First-principles data

Q: What does DFT-PBEsol give for Al2GaB2P5 (R3m)?
A: The bulk modulus is 104 GPa.

Q: What does DFT-PBEsol give for LiScSn2O6 (R3)?
A: The bulk modulus is 142 GPa.

Q: What does DFT-HSE06 give for CoRhFeSi (F-43m) (remark: doubtful: the cell is unstable against strain in DFT)?
A: The bulk modulus is 212 GPa.

Task: estimate the MACE-MPA-0 (machine-learned potential) result for BiHgRbBr6 (P312).
Answer: bulk modulus 9 GPa

When PbF2 (Fm-3m) is measured, the bulk modulus is 61 GPa (fluorite).
Task: estimate the DFT-r2SCAN result for fluorite-type lead fluoride.
Answer: bulk modulus 78 GPa

Q: What does BLYP give for MgCd2Zn2S5 (Imm2)?
A: The bulk modulus is 51 GPa.

Task: estimate the DFT-PBEsol result for InVO3 (R-3) (remark: doubtful: the k-mesh, or the interpolation on it, may be too coarse).
Answer: bulk modulus 190 GPa

Task: estimate the DFT-PBEsol result for Lu2S2Te (Immm).
Answer: bulk modulus 51 GPa

Experimentally, TiN (Fm-3m) has a bulk modulus of 292 GPa.
Task: estimate the DFT (LDA) result for rock-salt titanium nitride (Fm-3m).
Answer: bulk modulus 319 GPa

Task: estimate the DFT-PBEsol result for zinc germanium nitride (ZnGeN2) (R-3m).
Answer: bulk modulus 215 GPa

Q: What does DFT-HSE06 give for ScYTa2O8 (P2)?
A: The bulk modulus is 160 GPa.

Q: What does DFT-PBEsol give for Al3Fe4Ge (P4/mmm)?
A: The bulk modulus is 199 GPa.

Q: What does DFT-PBEsol give for Ti2HfSb (P4/mmm)?
A: The bulk modulus is 121 GPa.

Q: What does DFT-PBEsol give for Pt2Nb3V3 (Pmm2)?
A: The bulk modulus is 227 GPa.

Task: estimate the PET-OMAD-S (machine-learned potential) result for TaGaBa2O6 (Fm-3m).
Answer: bulk modulus 161 GPa

Task: estimate the DFT-PBEsol result for TiW3 (Fm-3m).
Answer: bulk modulus 267 GPa

Q: What does DFT-PBEsol give for Al3Ga4P7 (R3m)?
A: The bulk modulus is 86 GPa.

Q: What does DFT-PBEsol give for AuCuBeSiSe4 (I-4)?
A: The bulk modulus is 74 GPa.

Task: estimate the DFT (LDA) result for ZnIrFeTa (F-43m).
Answer: bulk modulus 272 GPa

Q: What does EAM (force field) give for NiCo3Ta2 (R-3m)?
A: The bulk modulus is 187 GPa.

Task: estimate the DFT-PBEsol result for CuHf4N2S (P-6m2).
Answer: bulk modulus 185 GPa

Q: What does PET-OMAD-S (machine-learned potential) give for Al2Ag2S2TeSe (P1)?
A: The bulk modulus is 58 GPa.

Q: What does DFT-PBEsol give for InZnNiTi (F-43m)?
A: The bulk modulus is 136 GPa.

Q: What does DFT-PBEsol give for Al3GaInN5 (R3m)?
A: The bulk modulus is 181 GPa.